First-principles data

The complex formed by an Y substitutional on Al and a Zn substitutional on Al (YAl–ZnAl) in 2H-aluminum nitride (most stable geometry for each charge state) was studied in HSE06 (remark: not checked against measurements), where its change in formation energy at a hydrostatic volume change of -1.5% (charge +1, Fermi level at the valence band top) equals 322 meV, its change in formation energy at a hydrostatic volume change of +1.5% (charge +1, Fermi level at the valence band top) equals -318 meV, its change in formation energy at -2% biaxial strain in the (001) plane (charge +1, Fermi level at the valence band top) equals 585 meV, its change in formation energy at -1% strain under uniaxial stress along [100] in the most favourable orientation (charge +1, Fermi level at the valence band top) equals 60 meV and its change in formation energy at +1% strain under uniaxial stress along [100] in the most favourable orientation (charge +1, Fermi level at the valence band top) equals -138 meV.

An O atom (bonded to 1 In, 1 Ga and 2 Zn; 3.21 Å from the defect) at interstitial H (charge +1; as a hydroxyl; nearest metals Zn at 2.4 Å, Zn at 2.5 Å, In at 2.5 Å, Ga at 2.7 Å and In at 2.7 Å) in non-crystalline In–Ga–Zn oxide with [In]:[Ga]:[Zn] = 2:1:3 was studied in HSE06 on r2SCAN geometries (remark: such values missed their lab check; a learned potential made the glass; includes a lasting rearrangement of the glass), where its quadrupole coupling C_Q of ¹⁷O equals 1.67 MHz.

the reaction Ru(C2H5)Cp(CO)2* + O* → Ru(C2H5)Cp(CO)* + CO2* on Ru(10-11) was studied in harmonic transition-state theory on optB88-vdW//rev-vdW-DF2 (remark: the same calculation in rev-vdW-DF2 missed its lab check on barriers; the saddle is only one stage's, and another may be higher; the barrier may be far too high, as the path may not begin at the reactant's lowest pose; DFT didn't follow the whole path), where its log10 of the forward rate constant in s⁻¹ (200 °C, per site at unit coverages) equals -3.3, its log10 of the forward rate constant in s⁻¹ (300 °C, per site at unit coverages) equals -0.5 and its log10 of the forward rate constant in s⁻¹ (400 °C, per site at unit coverages) equals 1.5.

Within HSE06, a Zn substitutional (ZnC) in diamond (carbon) (charge 0, spin 1, about C2v symmetry, nucleus: Zn with 4 C at 1.78 to 1.84 Å, part of the defect, 1.84 Å from the atom with the most spin) (remark: the isotropic part lacks core polarization) is found to have a principal ⁶⁷Zn hyperfine value (smallest in size) of -31.7 MHz, a principal ⁶⁷Zn hyperfine value (middle in size) of -35.0 MHz and a principal ⁶⁷Zn hyperfine value (largest in size) of -68.5 MHz.

A Pd substitutional on Al (PdAl) in IrAl [Pm$\bar{3}$m, cubic] was studied in PBEsol on r2SCAN geometries (remark: not checked against measurements; may not be converged with the cell's size), where its solution energy (against bulk Pd and bulk Al) equals 1.93 eV.

Within r2SCAN on r2SCAN+rVV10 geometries, P3̅m1 HfS$_{2}$ with Br at 3.1×10²⁰ cm⁻³ on 1.04% of S sites (layered crystal in bulk form, neutral dopant superlattice, r2SCAN+rVV10 cell parameters of the undoped host, SOC excluded) (remark: not checked against measurements) is found to have a Fermi level above the conduction band edge (undoped host with as many electrons in rigid bands) of 0.075 eV and a density of states at the Fermi level (undoped host with as many electrons in rigid bands) of 6.8e+21 per eV per cm³.

The complex formed by a Zn substitutional on Ga and an As vacancy (ZnGa–VAs) in cubic gallium arsenide (charge +1, spin 1/2, about Cs symmetry, nucleus: Zn with 3 As at 2.39 Å, part of the defect, 4.26 Å from the atom with the most spin) was studied in HSE06 (remark: this charge is never the stable one; the isotropic part lacks core polarization), where its principal ⁶⁷Zn hyperfine value (smallest in size) equals 0.08 MHz, its principal ⁶⁷Zn hyperfine value (middle in size) equals 0.19 MHz and its principal ⁶⁷Zn hyperfine value (largest in size) equals 2.96 MHz.

an α-In2Se3-type monolayer of GaInSe2Te (Se-Ga-Te-In-Se from the bottom) (the polar form is the one with its fourfold metal below, in the reversed form with its fourfold metal above, on the polar form's lattice) was studied in r2SCAN+rVV10 (remark: not checked against measurements), where its valence band maximum relative to the vacuum above (at 0.13 of the way from Γ to M) equals -4.771 eV and its conduction band minimum relative to the vacuum above (at Γ) equals -4.304 eV.

Within r²SCAN, interstitial O in amorphous In-Ga-Zn oxide (In:Ga:Zn = 2:1:1) (at a site where it rests at charge 0 as a peroxide ion, with O bonded to Zn at 2.06 Å, In at 2.18 Å, In at 2.40 Å, and O bonded to In at 2.16 Å, In at 2.19 Å, Zn at 2.28 Å, Fermi level at the conduction band minimum, against ½O2) (remark: a learned potential made the glass; not checked against measurements, and a related check on crystals missed; one site in one model; a lower form exists) is found to have a formation energy (charge -2) of -0.55 eV.

Within r2SCAN on HSE06 geometries, a Ni substitutional on Si (NiSi) in zinc-blende Si$_{0.5}$Ge$_{0.5}$ [F$\bar{4}$3m, cubic] (an ordered alloy, charge -2, spin 1, about C3v symmetry, nucleus: Si with 4 Ge at 2.40 Å, 7.84 Å from the atom with the most spin, mean of 6 alike) is found to have a net spin on the atom (in its Voronoi cell) of 0.012 electrons.

Within r²SCAN, an In atom (bonded to 6 O; 3.74 Å from the defect) at an O vacancy holding two H (charge +2; as one H on metal and a hydroxyl; the missing O was bonded to 1 In, 1 Ga and 2 Zn; nearest metals Zn at 2.0 Å, Zn at 2.0 Å, In at 2.2 Å, Ga at 2.4 Å and Zn at 3.4 Å) in non-crystalline In–Ga–Zn oxide with [In]:[Ga]:[Zn] = 1:1:2 (remark: not checked against measurements; a learned potential made the glass; without the cell's charged background, about 0.2 eV higher per unit of positive charge; with the core hole its sign may differ) is found to have an initial-state In 1s binding-energy shift (relative to its element's mean in the defect-free film) of 0.19 eV and an initial-state In 1s binding-energy shift (relative to the same atom without the defect) of 0.34 eV.

the aqueous reaction between the HF$_{2}$⁻ anion and Ge(OH)$_{3}$-F that breaks the Ge–F bond (microsolvated by 3 extra waters, 1 mol/L etchant, associative route) was studied in ωB97M-V/SMD//B3LYP-D4 (remark: this method missed its lab check; the change with temperature is unreliable), where its Gibbs energy barrier at 80 °C (largest rise from the reactants or any minimum reached first) equals 26.4 kJ/mol and its log10 of the Eyring rate per bond in s⁻¹ (80 °C, 1 mol/L of etchant) equals 9.0.